Calculated properties

amorphous SiO₂ with 4.1×10¹⁴ OH/cm², reaction O-H* + Hf(NMe2)4 → O-Hf(NMe2)3* + HNMe2 (Hf(NMe2)4 = tetrakis(dimethylamido)hafnium) at a full inhibitor layer of butyl(dimethylamino)dimethylsilane (bound by SiMe2(nBu)(NMe2) + H* → SiC6H15* + C2H7N; 2.1 per nm²), at a gas pressure of 10 Pa, in a 1.45 nm² simulation cell; transition-state theory on optB88-vdW//r²SCAN+rVV10 (remark: not checked against measurements; from a constrained structure, not a true saddle; one patch of a glass that a learned potential made; the slab has a lower form; the true top may be higher; with estimated vibrations); k_B T² d ln k/dT for the reaction from the adsorbed state at 250 °C: 1.15 eV; log10 k_fwd (k_fwd in s⁻¹, adsorbed reactant) at 250 °C: -1.2; log10 of the reverse rate constant in s⁻¹ at 250 °C: 1.6; log10 of the reaction probability at 250 °C: -10.1